[SOGGA11] Nb11ReAl4 (Immm), close pair: density of states N(E) averaged over approximately EF ± 0.4 eV = 1.107 states/eV per atom
[WC] Sc2S (P63mc), N substituting for S, 1 in 8 (remark: doubtful: the average over energy may be far from the value at the Fermi level itself, and can even change the other way): density of states N(E) averaged over approximately EF ± 0.4 eV = 0.908 states/eV per atom
[r²SCAN] EuZnIn (Imm2): density of states N(E) averaged over approximately EF ± 0.4 eV = 1.967 states/eV per atom, spin polarization near the Fermi level = 82.65 %, highest spin magnetic moment among all atomic sites = 6.951 Bohr magnetons, enthalpy of mixing ΔH_mix from the Imma end members EuIn2 and EuZn2 = -24.57 meV per atom
[optB88-vdW] Sc4AuZnGa2 (R-3m): density of states N(E) averaged over approximately EF ± 0.4 eV = 0.753 states/eV per atom
[optB88-vdW] Ta4AuC3 (P63/mmc), boron on the carbon site (BC) (site 2 of 2), x_B = 16.7%: density of states N(E) averaged over approximately EF ± 0.4 eV = 0.408 states/eV per atom
[AM05] CaMo2O4 (Cmcm), neutral Ca vacancy, 42-atom cell: density of states N(E) averaged over approximately EF ± 0.4 eV = 0.292 states/eV per atom
[r²SCAN+D3(BJ)] TaWS4 (Pmmn): density of states N(E) averaged over approximately EF ± 0.4 eV = 0.394 states/eV per atom
[TASK] Co3GaAl2 (P4/mmm), Hg substituting for Ga, 1 in 4: density of states N(E) averaged over approximately EF ± 0.4 eV = 0.439 states/eV per atom
[PBEsol+D3(BJ)] In3Ga3S8 (Imm2), neutral sulfur vacancy (VS) (site 4 of 4), periodic cell with 28 atoms (remark: doubtful: the average over energy may be far from the value at the Fermi level itself, and can even change the other way): density of states N(E) averaged over approximately EF ± 0.4 eV = 0.207 states/eV per atom
[BEEF-vdW] YHfCu4 (P4/mmm), silver on the copper site (AgCu) (10-fold site), x_Ag = 12.5%: density of states N(E) averaged over approximately EF ± 0.4 eV = 0.441 states/eV per atom
[HSE06] MnAl6 (Cmcm), Pt substituting for Mn, 1 in 6: density of states N(E) averaged over approximately EF ± 0.4 eV = 0.223 states/eV per atom
[r²SCAN] La2SnGe2 (P4/mbm), aluminum on the tin site (AlSn), 1 out of 6: density of states N(E) averaged over approximately EF ± 0.4 eV = 0.433 states/eV per atom
[HISS] ScPd5Te (P4/mmm), neutral carbon in an interstitial position (C_i), periodic cell with 28 atoms: density of states N(E) averaged over approximately EF ± 0.4 eV = 0.303 states/eV per atom
[TM] Zr3AlS (Cmcm), hafnium on the zirconium site (HfZr) (15-fold site), 1 out of 18: density of states N(E) averaged over approximately EF ± 0.4 eV = 0.679 states/eV per atom
[r²SCAN] Sr2Fe3O3S2 (Pbam), neutral strontium vacancy (VSr), periodic cell with 40 atoms: density of states N(E) averaged over approximately EF ± 0.4 eV = 0.305 states/eV per atom, spin polarization near the Fermi level = -51.47 %, cell spin magnetic moment = 47.58 Bohr magnetons, highest spin magnetic moment among all atomic sites = 3.574 Bohr magnetons
[HISS] ScAgGa (P63/mmc), tantalum on the scandium site (TaSc), 1 out of 12: density of states N(E) averaged over approximately EF ± 0.4 eV = 0.310 states/eV per atom
[r²SCAN] Mg2AuAg (P4/mmm), neutral Au-on-Ag antisite, 32-atom cell: density of states N(E) averaged over approximately EF ± 0.4 eV = 0.269 states/eV per atom
[HSE06] RuAl5 (I4/mcm): density of states N(E) averaged over approximately EF ± 0.4 eV = 0.362 states/eV per atom
[LDA] Ag2Zn7 (P-31m): density of states N(E) averaged over approximately EF ± 0.4 eV = 0.290 states/eV per atom
[OFR2] Ir5In3 (Cmmm): density of states N(E) averaged over approximately EF ± 0.4 eV = 0.899 states/eV per atom
[r²SCAN+SOC] TiTa2NbMo4 (R-3m), neutral Nb vacancy, 32-atom cell: density of states N(E) averaged over approximately EF ± 0.4 eV = 0.918 states/eV per atom
[HSE12s] Ta2Se (P4/nmm), yttrium on the tantalum site (YTa) (14-fold site), 1 out of 16: density of states N(E) averaged over approximately EF ± 0.4 eV = 0.432 states/eV per atom
[BLYP] TaIr (Pmma): density of states N(E) averaged over approximately EF ± 0.4 eV = 0.772 states/eV per atom
[BLYP] Ca2Zn3Ga4Sn (P-4m2), neutral zinc vacancy (VZn) (5-fold site), periodic cell with 30 atoms: density of states N(E) averaged over approximately EF ± 0.4 eV = 0.321 states/eV per atom
[r²SCAN] Ti4CuGaN2 (P-6m2), neutral Ti vacancy (site 1 of 2), 32-atom cell: density of states N(E) averaged over approximately EF ± 0.4 eV = 0.532 states/eV per atom
[HISS] Ga7Al3 (P-1): density of states N(E) averaged over approximately EF ± 0.4 eV = 0.328 states/eV per atom
[r²SCAN] YSi3 (I4/mmm), lutetium on the yttrium site (LuY) (17-fold site), 1 out of 8: density of states N(E) averaged over approximately EF ± 0.4 eV = 0.335 states/eV per atom
[PBEsol] Hf4Zr3C7 (Cm): density of states N(E) averaged over approximately EF ± 0.4 eV = 0.155 states/eV per atom
[PBEsol] Pd2Co3NiSn8 (P1): density of states N(E) averaged over approximately EF ± 0.4 eV = 0.613 states/eV per atom, modulus of rigidity (Hill average) = 51.69 GPa, E_Hill = 135.5 GPa, highest zone-center phonon frequency of the computed cell = 238.8 1/cm, enthalpy of mixing ΔH_mix from the C2/m end members PdNi2Sn4 and PdCo2Sn4 = -1.481 meV per atom, Voigt-Reuss-Hill Poisson ratio ν_VRH = 0.311
[r²SCAN+rVV10] Sc4RhPd3 (P4/mmm), silver on the palladium site (AgPd) (next to 6 Pd and 8 Sc), 1 out of 12: density of states N(E) averaged over approximately EF ± 0.4 eV = 0.615 states/eV per atom
[r²SCAN] Hf2S (P63/mmc), indium on the hafnium site (InHf), 1 out of 16: density of states N(E) averaged over approximately EF ± 0.4 eV = 0.356 states/eV per atom
[PBEsol] CaMg2Co9 (R-3m): density of states N(E) averaged over approximately EF ± 0.4 eV = 1.189 states/eV per atom, spin polarization near the Fermi level = -64.88 %, highest spin magnetic moment among all atomic sites = 1.680 Bohr magnetons